At the PBEsol+DMFT level, TiRhCoZn in F-43m, No. 216 (at p = 20 GPa) shows a max. long-lived d moment (PM state) of 0.070 μ_B, a maximum equal-time d-shell moment of 1.583 μ_B and a quasiparticle mass enhancement of 1.211.
At the PBEsol+DMFT level, B2 CoFe in Pm-3m shows a max. long-lived d moment (PM state) of 2.415 μ_B and a maximum equal-time d-shell moment of 2.681 μ_B.
At the PBEsol+DMFT level, Ni4InGe3 in Im-3m, No. 229 (at the lattice parameters of Ni4AlGe3) shows a max. long-lived d moment (PM state) of 0.035 μ_B, a maximum equal-time d-shell moment of 0.932 μ_B and a quasiparticle mass enhancement of 1.140.
At the PBEsol+DMFT level, VTaCB in P-6m2, No. 187 shows a max. long-lived d moment (PM state) of 0.131 μ_B, a maximum equal-time d-shell moment of 1.751 μ_B and a quasiparticle mass enhancement of 1.188.
At the PBEsol+DMFT level, MnNi2Al3 in P4/mmm shows a max. long-lived d moment (PM state) of 2.145 μ_B and a maximum equal-time d-shell moment of 2.690 μ_B.
At the PBEsol+DMFT level, LuScTi4Co6 in I4/mmm, No. 139 shows a max. long-lived d moment (PM state) of 0.413 μ_B, a maximum equal-time d-shell moment of 1.616 μ_B and a quasiparticle mass enhancement of 1.608.
At the PBEsol+DMFT level, D019 Ni3Sn shows a max. long-lived d moment (PM state) of 0.088 μ_B, a maximum equal-time d-shell moment of 0.984 μ_B and a quasiparticle mass enhancement of 1.511.
According to PBEsol+DMFT, FeP in Cmcm has a max. long-lived d moment (PM state) of 0.196 μ_B, a maximum equal-time d-shell moment of 1.686 μ_B and a quasiparticle mass enhancement of 1.324.
At the PBEsol+DMFT level, palladium diantimonide in Fm-3m, No. 225 shows a max. long-lived d moment (PM state) of 0.000 μ_B, a maximum equal-time d-shell moment of 0.731 μ_B and a quasiparticle mass enhancement of 1.009.
At the PBEsol+DMFT level, TaNi2Si2 in I4/mmm, No. 139 shows a max. long-lived d moment (PM state) of 0.029 μ_B, a maximum equal-time d-shell moment of 0.944 μ_B and a quasiparticle mass enhancement of 1.103.
According to PBEsol+DMFT, NiAl2S4 in C2/m, No. 12 has a max. long-lived d moment (PM state) of 1.788 μ_B and a maximum equal-time d-shell moment of 1.856 μ_B.
According to PBEsol+DMFT, MgMoNi2C in P4/mmm, No. 123 has a max. long-lived d moment (PM state) of 0.676 μ_B and a maximum equal-time d-shell moment of 1.821 μ_B.
According to PBEsol+DMFT, LaMnCo2 in R-3m has a max. long-lived d moment (PM state) of 3.312 μ_B and a maximum equal-time d-shell moment of 3.525 μ_B.
At the PBEsol+DMFT level, LaMgNi2Ga2 in P-3m1 (at 9 GPa) shows a max. long-lived d moment (PM state) of 0.039 μ_B, a maximum equal-time d-shell moment of 0.958 μ_B and a quasiparticle mass enhancement of 1.119.
At the PBEsol+DMFT level, Sc2TiPd3 in Cmmm, No. 65 shows a max. long-lived d moment (PM state) of 0.293 μ_B, a maximum equal-time d-shell moment of 1.648 μ_B and a quasiparticle mass enhancement of 1.129.
At the PBEsol+DMFT level, Nb2SeS in Pmm2 shows a max. long-lived d moment (PM state) of 0.117 μ_B, a maximum equal-time d-shell moment of 1.728 μ_B and a quasiparticle mass enhancement of 1.121.
At the PBEsol+DMFT level, 2H-niobium(IV) selenide in P6_3/mmc, No. 194 (+3% equibiaxial strain in (0001)) shows a max. long-lived d moment (PM state) of 0.326 μ_B, a maximum equal-time d-shell moment of 1.718 μ_B and a quasiparticle mass enhancement of 1.248.
According to PBEsol+DMFT, TaV3Pt4Al4 in P-43m, No. 215 has a max. long-lived d moment (PM state) of 0.117 μ_B and a maximum equal-time d-shell moment of 1.940 μ_B.
At the PBEsol+DMFT level, RhPd in R-3m, No. 166 shows a max. long-lived d moment (PM state) of 0.216 μ_B, a maximum equal-time d-shell moment of 1.319 μ_B and a quasiparticle mass enhancement of 1.273.
At the PBEsol+DMFT level, TiPtS3Se in P3m1, No. 156 shows a max. long-lived d moment (PM state) of 0.231 μ_B, a maximum equal-time d-shell moment of 1.484 μ_B and a quasiparticle mass enhancement of 1.153.
According to PBEsol+DMFT, HfV2PtS8 in C2/m, No. 12 (at the lattice parameters of HfSn2PtS8) has a max. long-lived d moment (PM state) of 1.033 μ_B, a maximum equal-time d-shell moment of 1.916 μ_B and a quasiparticle mass enhancement of 2.043.
According to PBEsol+DMFT, NiAuSn in I4/mmm, No. 139 has a max. long-lived d moment (PM state) of 0.116 μ_B, a maximum equal-time d-shell moment of 0.968 μ_B and a quasiparticle mass enhancement of 1.368.
According to PBEsol+DMFT, YNiC2 in Amm2, No. 38 has a max. long-lived d moment (PM state) of 0.034 μ_B, a maximum equal-time d-shell moment of 1.058 μ_B and a quasiparticle mass enhancement of 1.072.
At the PBEsol+DMFT level, PtPdTe4 in P-3m1 shows a max. long-lived d moment (PM state) of 0.044 μ_B, a maximum equal-time d-shell moment of 0.824 μ_B and a quasiparticle mass enhancement of 1.012.